Calculated properties

DFT (LDA) predicts that ReGe2 [C2/m, No. 12] has an enthalpy of formation of -0.1 eV per atom. Experiment gives ReGe2 (phase not stated) a formation enthalpy of -8.37 kJ/mol (vapor-tension measurements).
r2SCAN+rVV10 gives SrBi2O4 [Pbam, No. 55] an enthalpy of formation of -1.8 eV per atom.